[r²SCAN+rVV10] Li and P co-doped wurtzite GaN (4.17% and 4.17% of cation sites, respectively), 0 GPa, one Ga44Li2P2N48 quasirandom supercell, spatially uniform +P to −P switching through P6_3/mmc (remark: this method missed its lab check; real films switch at far lower fields): forward intrinsic coercive field (maximum-slope estimate from the switching path) = 38.0 MV/cm, ideal coercive field from the steepest point of the switching energy profile, backward = 40.5 MV/cm